First-principles data

Al₂MgO₄ (Fd3̄m, No. 227), spinel, uniaxial-stress tension along [100]; r2SCAN (remark: past the first instability in r2SCAN); strain energy (at 17.5% tensile strain) 139.7 meV/atom; strain energy (at 20% tensile strain) 173.9 meV/atom; strain energy (at 22.5% tensile strain) 208.5 meV/atom; strain energy (at 25% tensile strain) 242.8 meV/atom; strain energy (at 27.5% tensile strain) 276.4 meV/atom
α-cristobalite SiO₂(101) with 4.9 Q3 silanols (single Si-OH) per nm², reaction O-H* + Ni(dmamp)2 → O-Ni(dmamp)* + Hdmamp (first ligand exchange; dmamp = 1-dimethylamino-2-methyl-2-propoxo), 1.63 nm² surface cell; r2SCAN+rVV10; length of the new Ni-O bond in the product 1.85 Å
C₂SiTi₃ (P6₃/mmc, No. 194), migration of the hydrogen interstitial, H adjacent to 2 Si and 1 Ti at the highest saddle for diffusion parallel to the (001) plane; r2SCAN (remark: rough, from a coarse k-mesh); relaxation volume 1.8 Å³
Si(100)-(2×1), with one H on each dimer atom, Ni atom (in C5H7NiO2; bonded to 2 O, and to 2 Si of the surface) of the adsorbed product of the step Si-H* + Ni(acac)2 → Si-Ni(acac)* + Hacac, coverage 0.85 per nm²; HSE06 ΔSCF on r2SCAN+rVV10 geometries (remark: its lab check passed, but had no case like this; its calibration, in a metal, may not carry over; the product may have lower forms; less sure for a transition metal in a compound); core-level Ni 2p3/2 binding energy (from the vacuum level of the adsorbate-free surface, calibrated to one measured line) 857.60 eV
a single Co adatom on Cu(100) with Ru in a quarter of its top layer; r2SCAN+rVV10 (remark: this method missed its lab check on metal adatoms; the slab's magnetism may be an artefact; the added element's arrangement is assumed); adsorption energy from the free atom (negative if bound) -3.829 eV
surface reaction NH₃_ads → NH₂_ads + H_ads on Rh(111) with 3.0 × 10¹⁴ cm⁻² of preadsorbed PF₃, surface cell area 1.01 nm²; RPBE//rev-vdW-DF2; activation barrier from the adsorbed reactant 1.55 eV; reverse activation barrier from the separately adsorbed products 1.15 eV; energy of the transition state less that on the clean surface, both relative to the gas -0.05 eV
gaseous Hf(OMe)3, name: trimethoxohafnium; G0W0@ωB97X-D3(BJ)//ωB97X-D3(BJ) (remark: not checked against measurements); binding energy of occupied level 7 (counted from the highest, with levels of like energy grouped) 15.8 eV; binding energy of occupied level 8 (counted from the highest, with levels of like energy grouped) 21.8 eV; binding energy of occupied level 9 (counted from the highest, with levels of like energy grouped) 30.0 eV; binding energy of occupied level 10 (counted from the highest, with levels of like energy grouped) 39.4 eV
Cl(ads) on tetragonal WSi₂(112) with Si termination and 6.4 Br(ads) per nm² already present, surface cell area 1.24 nm²; rev-vdW-DF2 (remark: the surface itself rearranges; the layer rearranges into a higher form than its reference, and a lower one may exist; the layer has a lower arrangement that the search missed); net Bader charge on the adsorbate -0.71 e; work function change on adsorption -0.08 eV; highest harmonic wavenumber of the adsorbate 344 cm-1
amorphous Al₂O₃ with 7.2 F atoms/nm², C atom (bonded to H and 2 C, and to Al of the surface) of intact adsorbed MgCp2, at a coverage of 0.90/nm²; HSE06 ΔSCF on r2SCAN+rVV10 geometries (remark: not checked against measurements; one small patch, and a learned potential made the glass; the surface is metastable, as it has a lower form; partly dissociated, with a bond stretched by over 18%; a bond of the surface opens); core-level C 1s binding-energy shift (relative to C bonded to H, 2 C and Mg in gaseous MgCp2) 0.93 eV
a single Nb adatom at a close-packed step of V(110); transition-state theory on PBEsol (remark: the same calculation in r2SCAN+rVV10 missed its lab check on barriers); rate per path of hopping along the step's foot (25 °C) 1.3e+09 s⁻¹; rate per path of hopping along the step's foot (100 °C) 5.7e+09 s⁻¹; rate per path of hopping along the step's foot (250 °C) 3.2e+10 s⁻¹; rate per path of hopping along the step's foot (400 °C) 8.3e+10 s⁻¹
the fifth transition state in the aqueous cleavage of the Si-N bond of Si(OSiH3)2(NH2)-NHSiH3 (a cluster model of silicon oxynitride) by water (helped by NH3), 3 further explicit waters, etchant at 1 mol/L, associative path; at this point: Si-N breaks; B3LYP-D4/C-PCM; Si-N distance (bond to the leaving group) 2.304 Å; magnitude of the imaginary frequency 98 cm-1
4H-CSi, complex of silicon-site aluminum and antisite carbon on the silicon sublattice (AlSi–CSi), 4H polytype, charge -1, on the Si site with 4 C at 1.88 to 1.89 Å, atom: C with 4 C at 1.63 to 1.69 Å, part of the defect; r2SCAN; Bader charge of C (ground state) 0.09 e
TS3 for H₃PO₄-assisted Si–N hydrolysis of Si(NH₂)₃-NHSiH₃ (Si3N4 cluster model) in water, 3 further explicit waters, etchant at 1 mol/L, associative path; at this point: H transfer; B3LYP-D4/C-PCM; Si-N distance (bond to the leaving group) 1.804 Å; magnitude of the imaginary frequency 982 cm-1
Ni2Al3 (P-3m1), Fe on Al's site, the lowest of the inequivalent sites, rich limits set by the pure elements or spontaneous vacancies, ignoring other compounds; r2SCAN (remark: not checked against measurements); solution energy (Ni-rich, Fe from bulk Fe) 0.59 eV; solution energy (Al-rich, Fe from bulk Fe) 1.66 eV
vacuum-separated Hf₀.₅Zr₀.₅O₂ (100) slab containing 8 cation planes and constructed from the tetragonal structure (space group P42/nmc), indices for lattice parameters 3.6, 3.6 and 5.2 Å, cation planes alternately Hf and Zr, ε_biaxial = -3%, pristine surfaces; r2SCAN on r2SCAN+rVV10 geometries (remark: not checked against measurements; the film left that phase as it relaxed, and what it became depends on the search); magnitude of the difference between its faces' vacuum levels 0.00 eV
amorphous gallium zinc oxide with an atomic Ga:Zn ratio of 2:1, O atom (bonded to 3 Ga; 3.17 Å from the defect) at an O vacancy with one H 2.3 Å away (charge -1; as H on metal; the missing O was bonded to 2 Ga and 1 Zn; the metals nearest to the vacant site are Zn at 1.2 Å, Ga at 1.7 Å, Ga at 2.5 Å, Ga at 3.0 Å and Ga at 3.1 Å); r2SCAN (remark: such values missed their lab check; a learned potential made the glass; metals trap two of the electrons); quadrupole coupling C_Q of ¹⁷O 5.24 MHz; field-gradient asymmetry η 0.27
C-type O₃Y₂, yttrium-site bismuth (BiY), Y site surrounded by 6 O atoms averaging 2.28 Å away, m_tot(q = -1) = 1 μB, m_tot(q = -2) = 0 μB, q = -1 not in its ground-state configuration; r2SCAN (remark: one charge is never the lowest (negative U); this method missed its lab check); transition level above valence band (-1/-2) 3.73 eV; transition level below conduction band (-1/-2) 0.95 eV
heavily bismuth-doped GaN (P63mc, 6.25% of the nitrogen replaced, 2.7×10²¹ dopant atoms/cm³), without spin-orbit coupling, periodic arrangement of neutral dopant atoms, undoped bulk r2SCAN cell dimensions; HSE06 on r2SCAN geometries (remark: not checked against measurements); number of free carriers per dopant in the host's bands 0.00; calculated band gap of the undoped host 3.199 eV
third transition state in the aqueous cleavage of the Si-H bond of SiH(GeH3)2-H (a cluster model of SiGe) by OH⁻ with N(CH3)4⁺, 3 further explicit waters, etchant at 1 mol/L, its parts already together, associative path; at this point: H transfer; ωB97M-V/SMD//B3LYP-D4; intrinsic atomic orbital charge on the central Si 0.76 e; intrinsic atomic orbital charge on the leaving H -0.45 e
Wulff-shaped particle of rock salt (Fm-3m) AlN, Δμ_H2O = -1.5 eV (vs. the gas-phase H2O molecule, 0 K), using only bulk and surface energies; PBEsol on r2SCAN+rVV10 geometries (remark: the same calculation in r2SCAN+rVV10 missed its lab check); equivalent sphere diameter below which it is more stable than the wurtzite (P63mc) phase (at that phase's density) 2.3 nm
α-GaN, complex of nitrogen-site fluorine and gallium-site zinc (FN–ZnGa), charge -1, atom: F with 2 Ga at 1.89 to 2.14 Å and 1 Zn at 2.08 Å, part of the defect; r2SCAN ΔSCF (remark: such values missed their lab check, which had only other elements); core-level F 1s binding-energy shift (relative to F on N's site at charge +2) -2.67 eV; initial-state part of the F 1s shift (relative to F on N's site at charge +2) -2.86 eV; final-state (screening) part of the F 1s shift (relative to F on N's site at charge +2) 0.19 eV
amorphous Ga2O3, Ga atom (neighbours O at 1.86, 1.88, 1.91, 2.02 and 2.06 Å; nearest metal Ga at 2.90 Å; 4.49 Å from the defect) at an O vacancy with one H 2.9 Å away (charge 0; as H on metal; the missing O was bonded to 3 Ga; the metals nearest to the vacant site are Ga at 1.4 Å, Ga at 1.8 Å, Ga at 2.6 Å, Ga at 3.4 Å and Ga at 3.5 Å); HSE06 on r2SCAN geometries (remark: not checked against measurements; a learned potential made the glass; this method's Ga and In couplings were 30 to 70% too small in two measured radicals; the isotropic part lacks core polarization; this form is never the stable one in HSE06); isotropic ⁶⁹Ga hyperfine coupling 31.7 MHz; principal ⁶⁹Ga hyperfine value (smallest in size) 28.1 MHz; principal ⁶⁹Ga hyperfine value (middle in size) 28.8 MHz; principal ⁶⁹Ga hyperfine value (largest in size) 38.1 MHz
gaseous InClBr, name: bromochloroindium; binary-encounter-Bethe (BEB) theory on Hartree-Fock orbitals with an ωB97M-V threshold (remark: this method missed its lab check); peak total electron-impact ionization cross section 10.9 Å²
missing O atom near the interface of La-doped HfO₂/SiO₂ on an Si(001) substrate, 4.8 Å into the amorphous HfO2 from interface 2, the first interface of SiO2 with HfO2, total charge 0, reaction: the O vacancy + H2 → 2 H on its cations; HSE06 (remark: one path at one site in one model; the reactants have a lower arrangement; not checked against measurements); forward barrier 0.27 eV; reaction energy (final less initial state) -2.09 eV